DFT results

Compound	Space group	Method	Density [g/cm³]	Mean distance to the nearest neighbour [Å]	Lattice constant a [Å]	Lattice constant c [Å]	Mean distance from the Ru site to its first shell of neighbours [Å]
Ru6ZnSi	P4/mmm	r2SCAN	10.89	2.615	3.699	7.796	2.776